- pristine Cu(111), H2O adsorbed on a full inhibitor layer of 1,3-dimethylimidazol-2-ylidene (bound by IMe → C5H7N2* + ½ H2; 3.4 per nm²), A = 1.48 nm² per cell: transition-state theory on rev-vdW-DF2//r2SCAN+rVV10 (remark: r2SCAN+rVV10 missed its lab check on layers' densities and losses) Arrhenius activation energy of molecular desorption (250 °C) 0.31 eV, log10 of the rate constant of molecular desorption in s⁻¹ (150 °C) 11.1, log10 of the rate constant of molecular desorption in s⁻¹ (250 °C) 11.9, log10 of the rate constant of molecular desorption in s⁻¹ (350 °C) 12.3, log10 of the rate constant of molecular desorption in s⁻¹ (450 °C) 12.6
- clean C54-TiSi₂(001) surface, reaction Ru(acac)3 → C15H20O6Ru* + H* (by C-H scission; Ru(acac)3 = tris(acetylacetonato)ruthenium), A = 1.57 nm² per cell: r2SCAN+rVV10 (remark: this method missed its lab check on barriers; crowded by its periodic images; other bonds change too; the slab has a lower form) transition-state energy (relative to the separated reactants) -5.54 eV
- OH-covered Cu₂O(100) (5.6 bridging OH per nm²), a model for native Cu oxide, reaction HfCl4 → HfCl4* (between the inhibitors) at a full inhibitor layer of 3-hexyne (bound by hexyne + H* → C6H11*; 2.8 per nm²), 1.43 nm² surface unit cell, gas-phase pressure of 10 Pa: transition-state theory on rev-vdW-DF2//r2SCAN+rVV10 (remark: not checked against measurements; a lower path may exist; from a constrained structure, not a true saddle; the top may be a constrained point on the way into the layer; with estimated vibrations) log10 of the net rate per site in s⁻¹, ignoring competing reactions (150 °C) -3.4, log10 of the net rate per site in s⁻¹, ignoring competing reactions (250 °C) -2.9, log10 of the net rate per site in s⁻¹, ignoring competing reactions (350 °C) -3.2
- hydroxylated rutile SnO₂(110), with 4.7 terminal OH and 4.7 bridging OH per nm², reaction O-H* + Ru(EtCp)2 → O-Ru(EtCp)* + EtCpH (Ru(EtCp)2 = bis(ethylcyclopentadienyl)ruthenium), A = 1.29 nm² per cell: HSE06-D3(BJ)//r2SCAN+rVV10 (remark: not checked against measurements; its electronic state is in doubt; sensitive to the slab's thickness) reaction energy (from the separated reactants to the separated products) 1.80 eV
- bare W(110), HfCl4 adsorbed on a full inhibitor layer of imidazole (bound by imidazole → C3H3N2* + ½ H2; 6.1 per nm²), 1.48 nm² cell: transition-state theory on rev-vdW-DF2//r2SCAN+rVV10 (remark: not checked against measurements; with estimated vibrations) Arrhenius activation energy of molecular desorption (250 °C) 0.85 eV, log10 of the rate constant of molecular desorption in s⁻¹ (150 °C) 8.2, log10 of the rate constant of molecular desorption in s⁻¹ (250 °C) 10.1, log10 of the rate constant of molecular desorption in s⁻¹ (350 °C) 11.4
- amorphous Al₂O₃ surface with an OH density of 7.2 nm⁻², H2O adsorbed on a full inhibitor layer of butylphosphonic acid (bound by BuPO3H2 + OH* → PC4H10O3* + H2O; 5.4 per nm²), A = 1.11 nm² per cell: optB88-vdW//r2SCAN+rVV10 (remark: r2SCAN+rVV10 missed its lab check on layers' densities and losses; one patch of a glass that a learned potential made; the reference surface relaxed to a lower form; the slab has a lower form) molecular adsorption energy (negative if bound) -0.37 eV
- amorphous HfO₂ surface with an OH density of 6.7 nm⁻², reaction Hf(NMe2)4 → HfC8H24N4(H)* (in which the surface's O-H bond parts, with what it took from the surface in brackets; Hf(NMe2)4 = tetrakis(dimethylamido)hafnium) at a full inhibitor layer of octylphosphonic acid (bound by OctPO3H2 + OH* → PC8H17O3* + H* + H2O; 5.0 per nm²), A = 1.19 nm² per cell: r2SCAN+rVV10 (remark: not checked against measurements; from a constrained structure, not a true saddle; one patch of a glass that a learned potential made; the reference layer relaxed to a lower form) transition-state energy (relative to the separated reactants) 9.19 eV, activation barrier (from the adsorbed state) 9.79 eV
- pristine Pt(111), reaction C4H9S* + H2 → BuSH + H* at a full inhibitor layer of butanethiol (bound by BuSH → C4H9S* + ½ H2; 5.4 per nm²), 1.67 nm² surface unit cell, gas-phase pressure of 10 Pa: transition-state theory on rev-vdW-DF2//r2SCAN+rVV10 (remark: r2SCAN+rVV10 missed its lab check on layers' densities and losses; a lower path may exist; the reference surface relaxed to a lower form) Arrhenius activation energy of the reaction from the adsorbed state (250 °C) 0.76 eV, log10 of the rate constant of the reaction from the adsorbed state in s⁻¹ (250 °C) 1.9, log10 of the reverse rate constant in s⁻¹ (250 °C) 11.5, log10 of the reaction probability per collision (250 °C) -9.5
- a-Ta₂O₅ at 4.7 OH nm⁻² with surface-bound O-Ru(EtCp)* from the Ru(EtCp)(pyrrolyl) + O-H* ligand-exchange step with pyrrole elimination, reaction Ru(EtCp)* + H2 → RuH* + EtCpH, A = 1.27 nm² per cell: r2SCAN+rVV10 (remark: not checked against measurements; a lower path may exist; one patch of a glass that a learned potential made; the slab has a lower form) activation barrier (from the adsorbed state) 1.33 eV, transition-state energy (relative to the separated reactants) 0.92 eV
- adsorbate-free (111) surface of CoSi₂ whose outermost trilayer is Si-Co-Si, reaction Hf(NMe2)4 → Hf(NMe2)3* + NMe2* (Hf(NMe2)4 = tetrakis(dimethylamido)hafnium) at a full inhibitor layer of aniline (bound by aniline → C6H6N* + H*; 3.6 per nm²), 1.10 nm² surface unit cell, gas-phase pressure of 10 Pa: transition-state theory on rev-vdW-DF2//r2SCAN+rVV10 (remark: not checked against measurements; a surface atom is drawn up, over an unknown barrier; from a constrained structure, not a true saddle; the final products' energy is unknown; with estimated vibrations) log10 of the net rate per site in s⁻¹, ignoring competing reactions (150 °C) -47.1, log10 of the net rate per site in s⁻¹, ignoring competing reactions (250 °C) -39.6, log10 of the net rate per site in s⁻¹, ignoring competing reactions (350 °C) -34.5
- OH-covered wurtzite CoO(0001) (5.7 bridging OH/nm²) as a model for the native oxide on Co, reaction O-H* + MoO2Cl2 → O-MoO2Cl* + HCl at a full inhibitor layer of acetylacetone (enol) (bound by Hacac + OH* → C5H7O2* + H2O; 2.8 per nm²), A = 1.40 nm² per cell: optB88-vdW//r2SCAN+rVV10 (remark: not checked against measurements; this method nearly closes the oxide's gap) reaction energy (from the separated reactants to the separated products) -0.95 eV
- La₂O₃(0001) (hexagonal, hydroxylated, 10.0 OH/nm²), reaction O-H* + Hf(NMe2)4 → O-Hf(NMe2)3* + HNMe2 (Hf(NMe2)4 = tetrakis(dimethylamido)hafnium) at a full inhibitor layer of aniline (bound by aniline + OH* → C6H6N* + H2O; 3.3 per nm²), 1.20 nm² surface unit cell, gas-phase pressure of 10 Pa: transition-state theory on r2SCAN+rVV10 (remark: not checked against measurements; a higher saddle may lie on the way; an unconfirmed saddle; the slab has a lower form; the surface has many forms, and lower ones may exist; with estimated vibrations) log10 of the prefactor of the reaction from the adsorbed state in s⁻¹ (250 °C) 7.2, log10 of the rate constant of the reaction from the adsorbed state in s⁻¹ (250 °C) -12.3
- a-SiO₂ at 4.1 OH nm⁻² with surface-bound O-Ru(EtCp)* from the Ru(EtCp)(pyrrolyl) + O-H* ligand-exchange step with pyrrole elimination, reaction Ru(EtCp)* + H2 → RuH* + EtCpH, A = 1.45 nm² per cell: r2SCAN+rVV10 (remark: not checked against measurements; one patch of a glass that a learned potential made; the precursor's own reaction is doubtful; the reference surface relaxed to a lower form; the slab has a lower form) reaction energy (from the separated reactants to the separated products) 4.02 eV, reaction energy (from the separated reactants to the separated products, with the surface annealed) 2.73 eV
- pristine Mo(110), reaction MoO2Cl2 → MoOCl2* + O* at a full inhibitor layer of pinacolborane (bound by HBpin → BC6H12O2* + ½ H2; 2.6 per nm²), 1.54 nm² surface unit cell, gas-phase pressure of 10 Pa: transition-state theory on optB88-vdW//r2SCAN+rVV10 (remark: not checked against measurements; from a constrained structure, not a true saddle; its electronic state is in doubt; other bonds change too; the adsorbed precursor is ionized, so this holds only at about one per cell; the top may be a constrained point on the way into the layer; with estimated vibrations) log10 of the net rate per site in s⁻¹, ignoring competing reactions (250 °C) -8.1, log10 of the net rate per site in s⁻¹, ignoring competing reactions (400 °C) -6.5, log10 of the net rate per site in s⁻¹, ignoring competing reactions (550 °C) -5.4
- (0001) surface of β-Si₃N₄ with 6.0 OH and 6.0 NH groups per square nanometre, reaction O-H* + Ru(C6H6)(chd) → O-Ru(C6H6)(chd·H)* (Ru(C6H6)(chd) = (benzene)(1,3-cyclohexadiene)ruthenium), A = 1.50 nm² per cell: HSE06-D3(BJ)//r2SCAN+rVV10 (remark: not checked against measurements; the slab has a lower form) reaction energy (from the separated reactants to the adsorbed products) -0.16 eV
- bare TiN(100), tricarbonyl(trimethylenemethane)ruthenium adsorbed on a full inhibitor layer of phenol (bound by phenol → C6H5O* + ½ H2; 5.6 per nm²), 1.78 nm² cell, gas at 10 Pa: transition-state theory on r2SCAN+rVV10 (remark: not checked against measurements; with estimated vibrations) log10 of the equilibrium fractional coverage by the intact molecule, ignoring reactions (250 °C) -10.5
- bare Ru(0001), reaction TiI4 → TiI3* + I* at a full inhibitor layer of aniline (bound by aniline → C6H6N* + ½ H2; 1.9 per nm²), less one molecule per cell,, 1.57 nm² cell: optB88-vdW//r2SCAN+rVV10 (remark: not checked against measurements; an unconfirmed saddle; other bonds change too) transition-state energy (relative to the separated reactants) -4.95 eV
- AlN(0001), with NH2 on three in four of the top Al atoms and NH3 on the rest, carrying the product of N-H* + Mo(NMe2)4 → N-Mo(NMe2)3* + HNMe2, reaction Mo(NMe2)3* + H2 → MoH(NMe2)2* + HNMe2, A = 1.00 nm² per cell: rev-vdW-DF2//r2SCAN+rVV10 (remark: not checked against measurements; its electronic state is in doubt; the gaseous product is hardly bound there; the polar slab has an unscreened field; the precursor's own reaction is doubtful; the reference surface relaxed to a lower form) reaction energy (from the separated reactants to the adsorbed products) 0.63 eV
- H-terminated Si₀.₅Ge₀.₅(100)(2×1) (one H per dimer atom) vs. amorphous SiO₂ with 4.1 OH/nm², initial uptake of tricarbonyl(trimethylenemethane)ruthenium with no inhibitor, under 10 Pa of precursor: transition-state theory on optB88-vdW//r2SCAN+rVV10 (no better than guessing on published processes) (remark: r2SCAN+rVV10 missed its lab check on sticking probabilities; first steps on ideal surfaces, not a film's selectivity; one patch of a glass that a learned potential made; the reference surface relaxed to a lower form; the slab has a lower form; this approach missed its lab check on selectivity; uptake on H-terminated SiGe is rough) log10 of the uptake rate on H-terminated SiGe over that on SiO2 (150 °C) -9.7
- pristine Co(0001), reaction Ru(acac)2(CO)2 → Ru(acac)(CO)2* + acac* (Ru(acac)2(CO)2 = bis(acetylacetonato)dicarbonylruthenium), A = 1.47 nm² per cell: rev-vdW-DF2//r2SCAN+rVV10 (remark: not checked against measurements) reaction energy (from the separated reactants to the adsorbed products, with the surface annealed) -2.49 eV
- fully OH-covered 4H-SiC(0001) with one OH on each top Si site, reaction Ru(PhEt)(Et-chd) → Ru(PhEt)* + Et-chd (with further changes of bonds; Ru(PhEt)(Et-chd) = (1-ethyl-1,4-cyclohexadiene)(ethylbenzene)ruthenium), A = 0.98 nm² per cell: optB88-vdW//r2SCAN+rVV10 (remark: not checked against measurements; on the hexagonally stacked one of this polytype's two terraces; other bonds change too) reaction energy (from the separated reactants to the separated products) 1.59 eV
- amorphous MoO₃, OH coverage 4.1 nm⁻² (native MoOx model), reaction O-H* + MoCl5 → O-MoCl4* + HCl at a full inhibitor layer of (dimethylamino)trimethylsilane (bound by SiMe3(NMe2) + H* → SiC3H9* + C2H7N; 2.7 per nm²), less one molecule per cell,, 1.46 nm² surface unit cell, gas-phase pressure of 10 Pa: transition-state theory on r2SCAN+rVV10 (remark: not checked against measurements; from a constrained structure, not a true saddle; one patch of a glass that a learned potential made; the products lie above the transition state; with estimated vibrations) Arrhenius activation energy of the reaction from the adsorbed state (400 °C) 0.66 eV, log10 of the prefactor of the reaction from the adsorbed state in s⁻¹ (400 °C) 13.2, log10 of the rate constant of the reaction from the adsorbed state in s⁻¹ (400 °C) 8.3, log10 of the reaction probability per collision (400 °C) -1.7